Calculated properties

When a neutral tantalum interstitial (Taᵢ) in TaMo₃S₇Te [P3m1] (36-atom supercell, referenced to the pure elements) is calculated with rMS-RPBEl (remark: doubtful: it includes the strain energy of another functional's geometry), the ΔEf is 1.96 eV.
When the neutral oxygen vacancy (VO) (site 2 of 5) in Sn₃GeO₅ [P2₁] (36-atom supercell, referenced to the pure elements) is calculated with DFT-HSE06, the ΔEf is 3.31 eV.
When neutral antisite lanthanum on the calcium sublattice (LaCa) in Ca₂LaTaO₆ [R3̄] (30-atom supercell, referenced to the pure elements) is calculated with DFT-r2SCAN, the ΔEf is 0.52 eV.
We ran DFT-PBEsol on a neutral Ga-on-As antisite (site 3 of 6) in In6GaPAs6 [P1] (42-atom cell, from the pure elements) (remark: doubtful: it relaxed to a cell whose proportions differ from the given one's by over 8%) and found that its ΔEf is 1.76 eV.
We ran mBEEF on neutral antisite sulfur on the vanadium sublattice (S_V) (14-fold site) in V₂S [P4/nmm] (24-atom simulation cell, V-rich chemical potentials) (remark: doubtful: it includes the strain energy of another functional's geometry) and found that its ΔEf is 3.06 eV.
When a neutral Se interstitial in Mo2Re2S7Se [Pm] (24-atom cell, from the pure elements) is calculated with BEEF-vdW (remark: doubtful: it includes the strain energy of another functional's geometry), the ΔEf is 3.49 eV.
When neutral antisite bromine on the chlorine sublattice (BrCl) in Tl₂SeCl₂Br₄ [I4/m] (36-atom supercell, referenced to the pure elements) is calculated with DFT-r2SCAN (remark: doubtful: it includes the strain energy of another functional's geometry), the ΔEf is 0.27 eV.
When the neutral gallium vacancy (VGa) (site 1 of 4) in In₃Ga₄AlSb₈ [Cm] (48-atom supercell, referenced to the pure elements) is calculated with mBEEF (remark: doubtful: it includes the strain energy of another functional's geometry), the ΔEf is 2.71 eV.
We ran rMS-RPBEl on a neutral Si vacancy in Hg4SiSe6 [Cc] (44-atom cell, from the pure elements) (remark: doubtful: it includes the strain energy of another functional's geometry) and found that its ΔEf is 2.36 eV.
We ran MACE-MPA-0 (machine-learned potential) on the neutral actinium vacancy (VAc) in Na₂AcYSe₄ [P2/m] (32-atom supercell, referenced to the pure elements) and found that its ΔEf is 7.24 eV.
We ran BEEF-vdW on the neutral rhodium vacancy (VRh) in La₃Rh₂ [R3̄] (30-atom simulation cell, Rh-rich chemical potentials) (remark: doubtful: it includes the strain energy of another functional's geometry) and found that its ΔEf is 1.91 eV.
When neutral antisite titanium on the ruthenium sublattice (TiRu) (next to 6 Ru, 4 Sc and 4 Ti) in ScTi₂Ru₃ [P4/mmm] (54-atom supercell, referenced to the pure elements) is calculated with OFR2 (remark: doubtful: it includes the strain energy of another functional's geometry), the ΔEf is 1.92 eV.
When a neutral Cl vacancy in a sheet of PdCl2 (36-atom cell, Pd-rich) is calculated with DFT-r2SCAN, the ΔEf is 1.42 eV.
When the neutral tantalum vacancy (VTa) (site 3 of 3) in Ta₆NbWC₈ [Immm] (32-atom supercell, referenced to the pure elements) is calculated with revTPSS (remark: doubtful: it includes the strain energy of another functional's geometry), the ΔEf is 4.42 eV.
When the neutral oxygen interstitial (Oᵢ) in La₅SnGe₂ [Fmmm] (32-atom supercell, referenced to the pure elements) is calculated with MACE-MPA-0 (machine-learned potential), the ΔEf is -6.06 eV.
When a neutral selenium interstitial (Seᵢ) in ordered Li₂S₀.₅Se₀.₅ [P4/mmm] (48-atom supercell, referenced to the pure elements) is calculated with N12, the ΔEf is 1.80 eV.